First-principles data

formula  symmetry  system  theory  theoretical minimum direct energy gap [eV]
Sn3GeS2Se6  P3m1  -1.6% biaxial strain in the (0001) plane  r2SCANh  1.089
GaAl2PAs2  I-4m2  +2.4% biaxial strain in the (001) plane  PBEsol+D3  1.097